CoRuMnV (F-43m, No. 216), Cu(Mn), 1 in 8 by PBEsol -> lattice constant a 5.803 Å, doped-site bond distance d_avg, averaged over the 8 nearest neighbours 2.537 Å, lattice volume change on a per-atom basis -0.444 %
chalcopyrite SnZnAs2, Ag(Zn), 1 in 8 by HSE06 (remark: doubtful: it includes the strain energy of another functional's geometry) -> ΔE_sub 1.6 eV
Ca4Sr3, (101)-oriented film, about 9 Å thick ({710} on the underlying cubic axes), with Y for the outermost Ca by PBEsol -> WF 2.7 eV
Ga6P2As3Sb (010) (Cm, No. 8), 12.0 Å film by MACE-MPA-0 (machine-learned potential) -> surface formation energy 0.5 J/m2
Al2Ni4TiZr (P4/mmm, No. 123) by PBEsol -> near-Fermi-level density of states (DOS, window half-width ≈ 0.4 eV) 0.728 states/eV per atom
SrYPb6 (Fm-3m) by PET-OMAD-S (machine-learned potential) -> V/N 29 Å3/atom
Ge4C (C2/m), (110) surface, 14.4 Å film by HSE06 -> conduction band minimum below the vacuum level 4.2 eV
hcp Ru, Au(Ru), 1 in 36 by r2SCAN+rVV10 -> near-Fermi-level density of states (DOS, window half-width ≈ 0.4 eV) 0.756 states/eV per atom
La5Si3O (P63/mcm, No. 193), Cl(O), 1 in 4 by HSEsol -> near-Fermi-level density of states (DOS, window half-width ≈ 0.4 eV) 0.477 states/eV per atom
Cu3Au (Pmmm, No. 47), neutral V(Au), 32-atom cell, Au-rich by vdW-DF-C09 (remark: doubtful: it includes the strain energy of another functional's geometry) -> ΔEf 1.7 eV
In4Pt (101) (P4/nbm, No. 125), 8.5 Å film by v2-sregTM -> WF 4.2 eV
Cu2CaO3 (Pmmn, No. 59), Pd(Cu), 1 in 16 by WC -> near-Fermi-level density of states (DOS, window half-width ≈ 0.4 eV) 0.285 states/eV per atom
MgRh2Si (Fm-3m), neutral Rh vacancy, 32-atom cell by HISS -> near-Fermi-level density of states (DOS, window half-width ≈ 0.4 eV) 0.210 states/eV per atom
W2S2SeTe (Cm, No. 8), 2D slab, 1 layer by r2SCAN+D3(BJ) -> hole effective mass (harmonic mean over directions) 0.443 m₀
Al4ZnNi (110) (I41/amd, No. 141), 10.2 Å film by PBEsol -> WF 4.5 eV
AgInSiSe4 (I-4), Hf substituting for In, 1 in 5 by PBEsol+SOC -> total magnetization of the cell 0.915 Bohr magnetons, maximum atom-resolved spin moment 0.416 Bohr magnetons, largest orbital moment magnitude on any atom 0.109 Bohr magnetons